DFT results

Crystal	Symmetry	System	Theory	Remark	Result	lab value
orthorhombic IrPtSi2	Pmc2_1	-	r2SCAN	-	density of states within about 0.2 eV of the Fermi level 0.135 states/eV per atom	-
trigonal MgGeN2 (magnesium germanium nitride)	P3m1	-	r2SCAN	-	electron effective mass 0.16 m_e	-
SrAl2PbO6	P4/mmm	at 3 GPa	r2SCAN	-	lattice constant a 3.766 Å; lattice constant c 7.432 Å; density 7.006 g/cm³; mean distance to the nearest neighbour 2.021 Å; shortest distance from Pb to its first shell of neighbours 2.589 Å; longest distance from Pb to its first shell of neighbours 2.663 Å	-
FeCl2	C2/m	-	r2SCAN+rVV10	not the ground state	largest spin moment on one atom 3.592 μB	FeCl2 (hexagonal, R-3m): ordered moment = 4.4 μB (for Fe, neutron diffraction)
TaNi3	I4/mmm	on the lattice of TaPd3	PBEsol	-	magnetic moment 0.00 μB/atom	-
L10 PdPt	P4/mmm	-	BLYP	-	elastic Debye temperature 200.7 K	-
orthorhombic BiSbO2Se2	Cmmm	-	BLYP	-	density of states within about 0.2 eV of the Fermi level 0.489 states/eV per atom	-
Zn2SiGeAs4	Pc	-	PBEsol	-	electron effective mass 0.25 m_e	-
CuAlAsI	-	2D form, biaxial in-plane strain ε = +1.2%	SCAN	-	density of states within about 0.2 eV of the Fermi level 0.489 states/eV per atom	-
rhombohedral Ga3Al2NP4	R3m	-	PBEsol	-	calculated band gap 0.00 eV	-
monoclinic Bi4PO4Cl	C2/m	-	PBEsol	doubtful: it includes the strain energy of another functional's geometry	formation energy -0.95 eV/atom	-
orthorhombic Cd2Hg2Cl3I5	Pmm2	(001) biaxial strain, ε = +1%	PBE+D3(BJ)	-	longest distance from Cd to its first shell of neighbours 2.815 Å; strain normal to the (001) plane -1.934 %	-